DFT results

rSCAN run on ordered In0.75Ga0.25S (Pm, no. 6) (remark: doubtful: it includes the strain energy of another functional's geometry) finished: E_mix (ref. InS and GaS, both Pnnm) = 12.43 meV/atom